Computed values

We ran HISS on N-decorated O vacancy near the interface of amorphous Al2O3 on amorphous InGaZnO4 (0.6 Å into the amorphous Al2O3 from interface 1) (remark: one site in one model; a metastable level in HSE06; the passivant doesn't stay bonded at the defect; the defect moves or rebonds away from this site; includes a wider rearrangement of the stack; its depth differs with its charge; the same calculation in HSE06 missed its lab check) and found that its thermodynamic transition level ε(+4/+3) relative to the valence band maximum of amorphous InGaZnO4 is 3.44 eV.
We ran TASK on O-site N near the a-SiO2/a-InGaZnO4 interface (6.5 Å into the amorphous InGaZnO4 from interface 1, at a site bonded to 1 Ga + 1 In + 1 Zn) (remark: one site in one model; a metastable level in HSE06; the glass itself may hold the carrier; the same calculation in HSE06 missed its lab check) and found that its thermodynamic transition level ε(0/-1) relative to the valence band maximum of amorphous InGaZnO4 is 0.88 eV.
When interstitial O near the interface of amorphous HfO2 on amorphous InGaZnO4 (1.6 Å into the amorphous InGaZnO4 from interface 1, bonded to 1 In + 1 O + 1 Zn at charge 0, bonded to 1 Hf + 1 In + 1 Zn at charge -2) is calculated with HSE06 (remark: one site in one model; the glass itself may hold the carrier; includes a wider rearrangement of the stack; not converged with the cell's size; this method missed its lab check), the thermodynamic transition level ε(0/-2) relative to the valence band maximum of amorphous InGaZnO4 is 1.85 eV, the energy from the 0/-2 transition level up to the amorphous InGaZnO4 CBM is 0.77 eV, the thermodynamic transition level ε(0/-2) relative to the valence band maximum of amorphous HfO2 is 1.59 eV and the energy from the 0/-2 transition level up to the amorphous HfO2 CBM is 3.96 eV.